Calculated properties

CoNiAl2 [Pmm2], (110) surface, 8.7 Å film; DFT-PBEsol; calculated electronic band gap: 0.0 eV
ZrTiSi₂ (100) [#31], slab thickness = 7.5 Å; DFT-r2SCAN; calculated electronic band gap: 0.0 eV
Mg₂PtAg (110) [#123], slab thickness = 8.8 Å; DFT-PBEsol; calculated electronic band gap: 0.0 eV
TaVO5 [Pmn21], (100) surface, 5.6 Å film; DFT-PBEsol; calculated electronic band gap: 1.5 eV
GaAl₃PSb₃ [#6]; PBE0; calculated electronic band gap: 1.8 eV
AlPS₄ (100) [#82], slab thickness = 8.3 Å; HSEsol; calculated electronic band gap: 3.0 eV
InGa5P3As3 [P31m], (10-10) surface, 18.1 Å film; HSE06@PBE; calculated electronic band gap: 1.6 eV
PbF2 [Fm-3m], (111) surface, 6.8 Å film; HSE06@PBE; calculated electronic band gap: 5.7 eV; vs experimental value: bulk PbF2 (cubic, Fm-3m): band gap = 5.0 eV
GeSi₂N₄ (010) [#11], slab thickness = 7.4 Å; DFT-PBEsol; calculated electronic band gap: 1.1 eV
AgTaO₃ [#167]; AM05; calculated electronic band gap: 1.8 eV
Hf₃SnSe₂S₆ [#12]; revPBE; calculated electronic band gap: 0.0 eV
1T-FeCl₂ [#164], ultrathin sheet, 3L; PW91; calculated electronic band gap: 0.0 eV
AlInGa₄P₄As₂ (010) [#8], slab thickness = 5.9 Å; HSE06@PBE; calculated electronic band gap: 0.7 eV
L12 ZrIr3 [Pm-3m], (111) surface, 11.5 Å film; DFT-PBE; calculated electronic band gap: 0.0 eV
NaLi₃H₈N₄ [#5]; HSE06@PBE; calculated electronic band gap: 4.1 eV
Sn2ZrPtS4Se4, sheet; HSE06@PBE; calculated electronic band gap: 1.1 eV
CoNi (11-20) [#166], slab thickness = 4.9 Å; DFT-PBEsol; calculated electronic band gap: 0.0 eV
Ge₄Te₃Se, ultrathin sheet; DFT-HSE06; calculated electronic band gap: 1.3 eV
Na₂LiGa₃S₃Se₃ (10-10) [#157], slab thickness = 11.1 Å; HSE06@PBE (remark: doubtful: the cells may differ in a second way, such as a distortion that only some of them made, so their differences needn't come from the stated change); calculated electronic band gap: 3.1 eV
IrInBi [F-43m], (110) surface, 9.1 Å film; PW91; calculated electronic band gap: 0.0 eV
chalcopyrite CuGaSe₂; DFT-r2SCAN; calculated electronic band gap: 0.6 eV; vs experimental value: band gap = 1.7 eV (chalcopyrite, 298 K)
BaSrBi₄O₈, ultrathin sheet; HSEsol; calculated electronic band gap: 3.9 eV
NaSb (001) [#14], slab thickness = 11.0 Å; HSE06@PBE; calculated electronic band gap: 1.3 eV; vs experimental value: bulk NaSb (P21/c): band gap = 0.82 eV
InGaPSb [Pmm2]; DFT-PBEsol; calculated electronic band gap: 0.0 eV
Li₂Ga₂TeSe₃ [#42]; r²SCAN+rVV10; calculated electronic band gap: 1.2 eV
InGa₃S₄, ultrathin sheet; DFT-PBE; calculated electronic band gap: 2.0 eV
SnGeO₄ [#65]; HSE06@PBE; calculated electronic band gap: 2.8 eV
Sn₂ZrTiO₆ [#160]; r²SCAN0; calculated electronic band gap: 4.2 eV
Zr₃Ti₃V₂C₄N₄ [#10]; DFT-PBE; calculated electronic band gap: 0.0 eV
ferroelectric LiTaO3 [R3c], (11-20) surface, 7.7 Å film; PBE0@PBE; calculated electronic band gap: 5.6 eV; vs experimental value: bulk LiTaO3 (R3c): band gap = 4.7 eV
CsLi2AuS2 [C2/m]; mBJ; calculated electronic band gap: 3.8 eV
BPC2 [P2221], (110) surface, 11.4 Å film; HSE06@PBE; calculated electronic band gap: 0.8 eV